DFT results

According to PBEsol, HfTi2GeO8 in Pmmm has a formation energy of -2.8 eV per atom. At the HSE06 level, the Rh-Cu-Al compound Rh2CuAl3 in P4/mmm (remark: doubtful: it includes the strain energy of another functional's geometry) shows a formation energy of -1.0 eV per atom.